{"compound": "amorphous SiO₂ film surface with an areal OH density of 4.1/nm²", "system": "bis(ethylcyclopentadienyl)ruthenium adsorbed on a full inhibitor layer of 2,2,6,6-tetramethyl-3,5-heptanedione (enol) (bound by Hthd + OH* → C11H19O2* + H2O; 1.4 per nm²), 1.45 nm² surface unit cell", "method": "transition-state theory on HSE06-D3(BJ)//r²SCAN+rVV10", "remark": "not checked against measurements; one patch of a glass that a learned potential made; the reference layer relaxed to a lower form; the slab has a lower form; with estimated vibrations", "Arrhenius activation energy of molecular desorption at 250 °C [eV]": 0.79, "common logarithm of k_des in s⁻¹ for the molecularly adsorbed species leaving intact at 150 °C": 8.8, "common logarithm of k_des in s⁻¹ for the molecularly adsorbed species leaving intact at 250 °C": 10.6, "common logarithm of k_des in s⁻¹ for the molecularly adsorbed species leaving intact at 350 °C": 11.8}
{"compound": "Ru(0001) (clean surface)", "system": "tricarbonyl(2,3-dimethylbutadiene)ruthenium adsorbed, 1.01 nm² surface unit cell", "method": "transition-state theory on rev-vdW-DF2//r²SCAN+rVV10", "remark": "this method missed its lab check on desorption", "Arrhenius activation energy of molecular desorption at 250 °C [eV]": 3.48, "common logarithm of k_des in s⁻¹ for the molecularly adsorbed species leaving intact at 150 °C": -20.7, "common logarithm of k_des in s⁻¹ for the molecularly adsorbed species leaving intact at 250 °C": -12.7, "common logarithm of k_des in s⁻¹ for the molecularly adsorbed species leaving intact at 350 °C": -7.4, "common logarithm of k_des in s⁻¹ for the molecularly adsorbed species leaving intact at 450 °C": -3.5}
{"compound": "bare W(110)", "system": "MoOF4 adsorbed on a full inhibitor layer of acetic acid (bound by AcOH → C2H3O2* + ½ H2; 7.4 per nm²), 1.48 nm² cell", "method": "transition-state theory on optB88-vdW//r²SCAN+rVV10", "remark": "not checked against measurements; each molecule is taken to wait as the bound ion; the adsorbed precursor is ionized, so this holds only at about one per cell; with estimated vibrations", "Arrhenius activation energy of molecular desorption at 400 °C [eV]": 1.28, "common logarithm of k_des in s⁻¹ for the molecularly adsorbed species leaving intact at 250 °C": 3.6, "common logarithm of k_des in s⁻¹ for the molecularly adsorbed species leaving intact at 400 °C": 6.3, "common logarithm of k_des in s⁻¹ for the molecularly adsorbed species leaving intact at 550 °C": 8.1}
{"compound": "amorphous HfO2 with 6.7 OH per nm²", "system": "bis(ethylcyclopentadienyl)ruthenium adsorbed on a full inhibitor layer of acetylacetone (enol) (bound by Hacac + OH* → C5H7O2* + H2O; 3.3 per nm²), less one molecule per cell,, 1.19 nm² cell", "method": "transition-state theory on rev-vdW-DF2//r²SCAN+rVV10", "remark": "not checked against measurements; crowded by its periodic images; one patch of a glass that a learned potential made; with estimated vibrations", "Arrhenius activation energy of molecular desorption at 250 °C [eV]": 0.59, "common logarithm of k_des in s⁻¹ for the molecularly adsorbed species leaving intact at 150 °C": 11.1, "common logarithm of k_des in s⁻¹ for the molecularly adsorbed species leaving intact at 250 °C": 12.5}
{"compound": "amorphous Al₂O₃ film surface with an areal OH density of 7.2/nm²", "system": "(3-aminopropyl)triethoxysilane adsorbed, 1.11 nm² surface unit cell", "method": "transition-state theory on r²SCAN+rVV10", "remark": "not checked against measurements; crowded by its periodic images; one patch of a glass that a learned potential made; the slab has a lower form", "Arrhenius activation energy of molecular desorption at 250 °C [eV]": 2.17, "log10 A (s⁻¹), molecular desorption, 250 °C": 21.3, "common logarithm of k_des in s⁻¹ for the molecularly adsorbed species leaving intact at 150 °C": -4.6, "common logarithm of k_des in s⁻¹ for the molecularly adsorbed species leaving intact at 250 °C": 0.4, "common logarithm of k_des in s⁻¹ for the molecularly adsorbed species leaving intact at 350 °C": 3.7, "common logarithm of k_des in s⁻¹ for the molecularly adsorbed species leaving intact at 450 °C": 6.1}
{"compound": "amorphous Si₃N₄, surface groups: 4.3 NH₂/nm² + 4.3 NH/nm²", "system": "tris(tert-butoxy)(hydroxy)silane adsorbed, 1.16 nm² surface unit cell", "method": "transition-state theory on HSE06-D3(BJ)//r²SCAN+rVV10", "remark": "not checked against measurements; crowded by its periodic images; one patch of a glass that a learned potential made; the slab has a lower form", "Arrhenius activation energy of molecular desorption at 250 °C [eV]": 1.49, "common logarithm of k_des in s⁻¹ for the molecularly adsorbed species leaving intact at 150 °C": 1.8, "common logarithm of k_des in s⁻¹ for the molecularly adsorbed species leaving intact at 250 °C": 5.3, "common logarithm of k_des in s⁻¹ for the molecularly adsorbed species leaving intact at 350 °C": 7.6, "common logarithm of k_des in s⁻¹ for the molecularly adsorbed species leaving intact at 450 °C": 9.2}